Crystal	Space group	Case	Functional	Remark	Formation energy E$_{f}$ [eV]
TiNbCo4	F-43m	neutral Ti-on-Co antisite, 24-atom cell, from the pure elements	PET-OMat-S (machine-learned potential)	-	-0.01
LiHFePO5	P-1	neutral O vacancy (site 1 of 5), 36-atom cell, from the pure elements	GGA-PBE	not the ground state	3.92
Ti$_{8}$C$_{5}$	R$\bar{3}$m	neutral V$_{\mathrm{C}}$ (site 1 of 3), 26-atom cell, C-rich	PET-OMat-S (machine-learned potential)	-	2.66
Ta3Nb	Fm-3m	neutral Ta vacancy (next to 8 Ta), 32-atom cell, Nb-rich	GGA-PBEsol	-	3.11